First-principles data

| formula | symmetry | case | functional | result |
|---|---|---|---|---|
| ZrBr2 | #194 | temperature: 300 | Boltzmann equation in r2SCAN+rVV10 | κ_l,avg (300 K, phonon BTE, r2SCAN) 14.77 W/mK; lowest directional κ_L at 300 K (r2SCAN, phonon BTE) 1.50 W/mK; anisotropy factor κ_lat(max)/κ_lat(min) at T = 300 K from the BTE with the r2SCAN meta-GGA 14.31; average phonon linewidth-to-frequency ratio at 300 K from the Boltzmann transport equation with r2SCAN 0.51 %; off-diagonal fraction κ_OD/κ_L at 300 K (BTE, r2SCAN) 0.16 % |
| AlAgGeSe4 | #82 | temperature: 300 | Boltzmann equation in r2SCAN | κ_l,avg (300 K, phonon BTE, r2SCAN) 2.12 W/mK; lowest directional κ_L at 300 K (r2SCAN, phonon BTE) 2.10 W/mK; anisotropy factor κ_lat(max)/κ_lat(min) at T = 300 K from the BTE with the r2SCAN meta-GGA 1.01; average phonon linewidth-to-frequency ratio at 300 K from the Boltzmann transport equation with r2SCAN 2.23 %; off-diagonal fraction κ_OD/κ_L at 300 K (BTE, r2SCAN) 3.40 % |
| PtSbAs | P213 | temperature: 300 | Boltzmann equation in r2SCAN | κ_l,avg (300 K, phonon BTE, r2SCAN) 17.99 W/mK; lowest directional κ_L at 300 K (r2SCAN, phonon BTE) 17.99 W/mK; anisotropy factor κ_lat(max)/κ_lat(min) at T = 300 K from the BTE with the r2SCAN meta-GGA 1.00; average phonon linewidth-to-frequency ratio at 300 K from the Boltzmann transport equation with r2SCAN 0.29 %; off-diagonal fraction κ_OD/κ_L at 300 K (BTE, r2SCAN) 0.31 % |
| GeSiTe3 | R-3 | temperature: 300 | Boltzmann equation in r2SCAN+rVV10 | κ_l,avg (300 K, phonon BTE, r2SCAN) 0.86 W/mK; lowest directional κ_L at 300 K (r2SCAN, phonon BTE) 0.46 W/mK; anisotropy factor κ_lat(max)/κ_lat(min) at T = 300 K from the BTE with the r2SCAN meta-GGA 2.29; average phonon linewidth-to-frequency ratio at 300 K from the Boltzmann transport equation with r2SCAN 2.03 %; off-diagonal fraction κ_OD/κ_L at 300 K (BTE, r2SCAN) 7.96 % |
| Be4TeS3 | #121 | temperature: 300 | Boltzmann equation in r2SCAN+rVV10 | κ_l,avg (300 K, phonon BTE, r2SCAN) 40.16 W/mK; κ_lat along the lowest-conductivity axis (T = 300 K, r2SCAN+rVV10) 39.8 W/mK; anisotropy factor κ_lat(max)/κ_lat(min) at T = 300 K from the BTE with the r2SCAN meta-GGA 1.01; average phonon linewidth-to-frequency ratio at 300 K from the Boltzmann transport equation with r2SCAN 0.35 %; off-diagonal fraction κ_OD/κ_L at 300 K (BTE, r2SCAN) 0.33 % |
| orthorhombic ZnSiN2 | #33 | temperature: 300, grain: 20 | Boltzmann equation in r2SCAN | κ_l,avg (300 K, phonon BTE, r2SCAN) 55.46 W/mK; lowest directional κ_L at 300 K (r2SCAN, phonon BTE) 51.22 W/mK; anisotropy factor κ_lat(max)/κ_lat(min) at T = 300 K from the BTE with the r2SCAN meta-GGA 1.17; average phonon linewidth-to-frequency ratio at 300 K from the Boltzmann transport equation with r2SCAN 0.80 %; off-diagonal fraction κ_OD/κ_L at 300 K (BTE, r2SCAN) 0.00 %; phonon thermal conductivity for 20 nm grains at 300 K calculated with r2SCAN 4.80 W/mK |
| Bi2Ti2O7 | P21 | temperature: 300 | Boltzmann equation in r2SCAN | κ_l,avg (300 K, phonon BTE, r2SCAN) 1.37 W/mK; lowest directional κ_L at 300 K (r2SCAN, phonon BTE) 1.10 W/mK; anisotropy factor κ_lat(max)/κ_lat(min) at T = 300 K from the BTE with the r2SCAN meta-GGA 1.68; average frequency-normalised phonon broadening at 300 K at the r2SCAN level 5.9 %; relative coherence contribution to the lattice thermal conductivity at 300 K (r2SCAN) 63 % |
| Cd4HgMg4S9 | #156 | temperature: 300 | Boltzmann equation in r2SCAN | κ_l,avg (300 K, phonon BTE, r2SCAN) 4.44 W/mK; lattice thermal conductivity along the least conductive direction at 300 K (r2SCAN) 1.11 W/mK; ratio of the largest to the smallest principal lattice thermal conductivity at 300 K calculated with r2SCAN 5.5; average frequency-normalised phonon broadening at 300 K at the r2SCAN level 2.1 %; off-diagonal fraction κ_OD/κ_L at 300 K (BTE, r2SCAN) 4.49 % |